Computed values

At the r²SCAN+D3(BJ)-ATM level, CuGaS2 (100) [Pmn21] (slab thickness = 7.5 Å) shows a surface energy per unit area of 0.52 J m-2.
At the r²SCAN level, the (11-20) surface of InGaNAs [P3m1] (5.6 Å film) (remark: doubtful: it includes the strain energy of another functional's geometry) shows a surface energy per unit area of 0.16 J m-2.
According to SCAN, ordered Mg0.8Zn0.2O (100) [C2/m] (slab thickness = 4.3 Å) (remark: doubtful: it includes the strain energy of another functional's geometry) has a surface energy per unit area of 3.27 J m-2.
At the SevenNet-l3i5 (machine-learned potential) level, the (11-20) surface of W2Ag [P-3m1] (6.9 Å film) shows a surface energy per unit area of 2.69 J m-2.
At the r²SCAN level, the (110) surface of FeAl [Pm-3m] (8.2 Å film) (remark: doubtful: it includes the strain energy of another functional's geometry) shows a surface energy per unit area of 1.32 J m-2.
According to r²SCAN, antifluorite Mg2Sn (111) (slab thickness = 15.6 Å) has a surface energy per unit area of 0.51 J m-2.
According to DFT-LDA, the (010) surface of NbMo [Cmmm] (4.5 Å film) (remark: doubtful: it includes the strain energy of another functional's geometry) has a surface energy per unit area of 2.80 J m-2.
According to GGA-PBE, Cd2Be2S3Te (11-20) [P3m1] (slab thickness = 5.9 Å) has a surface energy per unit area of -0.01 J m-2.
At the r²SCAN level, the (11-20) surface of nickeline (NiAs) [P63/mmc] (5.5 Å film) shows a surface energy per unit area of 1.15 J m-2.
At the rigid-ion Morse (force field) level, ZnO (10-10) (slab thickness = 8.5 Å) shows a surface energy per unit area of 1.22 J m-2.
According to GGA-PBEsol, the (11-20) surface of Li2TaNbO6 [R-3] (5.2 Å film) has a surface energy per unit area of 0.96 J m-2.
At the MACE-MPA-0 (machine-learned potential) level, FeSeS (100) [Pmn21] (slab thickness = 3.5 Å) shows a surface energy per unit area of 0.78 J m-2.